Simulation summary

r²SCAN with HSE06 band edges predicts that a H interstitial defect in Zn2SnO4 (zinc orthostannate) (space group P4122, #91) has a trap level E_t − E_v (+1/0) of 3.23 eV and a trap depth E_c − E_t (+1/0) of 0.03 eV.
HSE predicts that substitutional N in Ge (germanium) has a trap level E_t − E_v (+1/0) of 0.31 eV, a trap depth E_c − E_t (+1/0) of 0.44 eV, a trap level E_t − E_v (0/−1) of 0.38 eV and a trap depth E_c − E_t (0/−1) of 0.37 eV.